Simulation summary

r2SCAN+rVV10 run on Ir2La6Te3Se (C2/m) finished: density of states at the Fermi level = 0.48 per eV per atom
r²SCAN run on Ni3Yb2B6 (Cmmm) finished: density of states at the Fermi level = 0.89 per eV per atom
r²SCAN run on AlAgCa (Pnma) finished: density of states at the Fermi level = 0.32 per eV per atom
r²SCAN run on Sc2ReSi2 (P4/mbm) finished: density of states at the Fermi level = 0.39 per eV per atom
r²SCAN run on ZnMnCr2N (Amm2) finished: density of states at the Fermi level = 0.19 per eV per atom
r²SCAN run on Sn4Pd3NiBa2 (P-4m2) finished: density of states at the Fermi level = 0.58 per eV per atom
r²SCAN run on Al3GaZn4Sr2 (P-4m2) finished: density of states at the Fermi level = 0.37 per eV per atom
r²SCAN run on CoPd9Cu2 (P4/mmm) finished: density of states at the Fermi level = 0.91 per eV per atom
r²SCAN run on Ni2ZrMg (P4/mmm) finished: density of states at the Fermi level = 0.65 per eV per atom
r²SCAN run on Ga3Pt4PdCa2 (P-4m2) finished: density of states at the Fermi level = 0.46 per eV per atom
r2SCAN+U run on Mn2ErBaO5 (P4/nmm) finished: density of states at the Fermi level = 0.070 per eV per atom
r²SCAN run on InZr2Hf3 (Cmmm) finished: density of states at the Fermi level = 1.05 per eV per atom
r²SCAN run on Y8Sn5Sb (I-4) finished: density of states at the Fermi level = 0.66 per eV per atom
r²SCAN run on GaZnCuRh (Pmmm) finished: density of states at the Fermi level = 0.51 per eV per atom
r²SCAN run on AuTm2 (Pnma) finished: density of states at the Fermi level = 0.71 per eV per atom
r²SCAN run on Hf6C2N3 (P-31m) finished: density of states at the Fermi level = 0.25 per eV per atom